Calculated properties

Within r2SCAN, HfVNi4 (Pmmn) is found to have a density of states N(E) averaged over approximately E_F ± 0.4 eV of 0.665 states/eV per atom.
the Ti-Nb compound TiNb4 (C2/m) (-0.8% uniaxial strain along [100]) was studied in PBEsol, where its cell volume per atom equals 17.3 Å³ per atom.
the Hf-Nb-In compound HfNb3In2 (P1) (-1% biaxial strain in the (001) plane) was studied in SevenNet-l3i5 (machine-learned potential), where its E(ε) − E(0) equals 1.730 meV per atom and its average of the two in-plane principal stresses (tension taken as positive) equals -1.380 GPa.
Within r2SCAN, Ti3PtSi4 (titanium platinum silicide) (Pm) (-0.75% uniaxial strain along [001]) is found to have a density of states N(E) averaged over approximately E_F ± 0.2 eV of 0.564 states/eV per atom, an E(ε) − E(0) of 0.285 meV per atom and a σ_uniaxial (tensile > 0) of -0.643 GPa.
Within rVV10, PdNb2S6 (palladium niobium sulfide) (C2/m) (-1.2% biaxial strain in the (010) plane) is found to have a cell volume per atom of 19.6 Å³ per atom.
C16H24Cl4CuN2 (C2) was studied in N12 (remark: doubtful: it includes the strain energy of another functional's geometry), where its formation energy from the elements equals -0.24 eV per atom.
In3BP2Sb2 (Pm) was studied in SevenNet-l3i5 (machine-learned potential), where its cell volume per atom equals 23.7 Å³ per atom.
Within HSE06, CdMgZn3O5 (cadmium magnesium zinc oxide) (P1) (-2.4% uniaxial strain along [010]) is found to have a unit-cell parameter a of 4.735 Å, a cell parameter along the b axis of 5.578 Å, a cell parameter along the c axis of 5.767 Å, a mass per unit volume of 5.415 g/cc, a mean NN distance of 1.993 Å and a shortest O–X distance (X in the first shell) of 1.957 Å.
V3In (P4/mmm) was studied in HSE06, where its density of states N(E) averaged over approximately E_F ± 0.2 eV equals 0.442 states/eV per atom, its mean Fermi velocity ⟨v_F⟩ equals 2.854 10⁵ m/s, its G_Hill equals 75.30 GPa, its VRH Young's modulus equals 194.8 GPa, its elastic constant C11 equals 284.3 GPa and its elastic constant C12 equals 96.59 GPa.
Be3 S2 Te2 Zn1 (P3m1) was studied in PBEsol, where its lowest Γ-point phonon frequency excluding acoustic modes (imaginary reported as negative) equals 44.03 1/cm.
Within r2SCAN, Ba4Zn2PNAs2 (Pm) (-1.5% biaxial strain in the (001) plane) is found to have a distance from N to its farthest first-shell neighbor of 1.918 Å and a strain along the (001) plane normal of 1.381 %.
TlNiF3 (thallium nickel fluoride) (Pm-3m) (on the lattice of TlPdF3) was studied in HSE06, where its bulk modulus B_0 equals 43 GPa.
Within PBEsol, ordered Si0.5Ge0.5S2 (I-4) (-3% biaxial strain in the (100) plane) is found to have an electron band mass of 0.69 m_e.
Ba2 Cl1 K1 O6 (R-3m) was studied in HSE06, where its formation energy from the elements equals -1.23 eV per atom.
Within optPBE-vdW, ScTa5 (Cm) (at 1 GPa) is found to have a density of states N(E) averaged over approximately E_F ± 0.2 eV of 1.131 states/eV per atom.
ZrNbGe2 (zirconium niobium germanide) (P-6m2) (at 5 GPa) was studied in WC, where its reflectance R at λ = 589 nm equals 45.22 %, its real part of the complex refractive index at 589 nm equals 3.364, its imaginary refractive index (589 nm) equals 2.349, its real part of the complex refractive index at 193 nm equals 2.230 and its imaginary refractive index (193 nm) equals 2.205.
Be2SnPbAs4 (beryllium tin lead arsenide) (I-4) was studied in optPBE-vdW, where its density of states N(E) averaged over approximately E_F ± 0.2 eV equals 0.032 states/eV per atom.
CaZn2O3 (calcium zinc oxide) (Immm) (at 15 GPa) was studied in MACE-MPA-0 (machine-learned potential), where its cell volume per atom equals 10.9 Å³ per atom.
Within r2SCAN+SOC, Hf3TiRh4Ge4 (hafnium titanium rhodium germanide) (Pm) (remark: doubtful: it includes the strain energy of another functional's geometry) is found to have a formation energy from the elements of -0.90 eV per atom.
ordered Cr3Sn0.5Si0.5 (R-3) was studied in r2SCAN, where its cell volume per atom equals 12.4 Å³ per atom.
Hf2Ti2Hg2AlGa (Pmm2) was studied in PBEsol, where its cell volume per atom equals 17.8 Å³ per atom.
ordered Sn0.6Ge0.1Si0.3 (R3m) (+1.5% biaxial strain in the (0001) plane) was studied in TPSS (remark: doubtful: the k-mesh, or the interpolation on it, may be too coarse), where its density of states N(E) averaged over approximately E_F ± 0.2 eV equals 0.085 states/eV per atom.
Within MACE-MPA-0 (machine-learned potential), ordered PbS0.25Te0.75 (R3m) is found to have a formation energy from the elements of -0.44 eV per atom.
Within OFR2, C18H14O2S2 (P-1) (at 4 GPa) (remark: doubtful) is found to have a hole effective mass m_h* harmonically averaged over directions of 1.270 m_e.